{"compound": "gas-phase reaction BH2(OMe) → BH3 + HCHO", "method": "ωB97M-V", "size of the imaginary frequency along the reaction coordinate at the transition state [1/cm]": 322, "d(C-H) of the breaking bond in the transition state [Å]": 2.175, "d(B-O) of the breaking bond in the transition state [Å]": 1.878, "d(B-H) of the forming bond in the transition state [Å]": 1.213}
{"compound": "aqueous reaction of [Cu(H2O)4]⁺ with C6H5N3 to form [Cu(C6H5N3)(H2O)2]⁺ and 2 H2O", "system": "ligand, in any protonation state: benzotriazole", "method": "PBE0-D3(BJ)/SMD//B3LYP-D4 with 12 explicit outer waters", "remark": "the same calculation in ωB97M-V/SMD missed its lab check; the method's mean absolute error on like measurements is 2.2 log units", "log stability constant (log₁₀ K) at 25 °C": 5.4}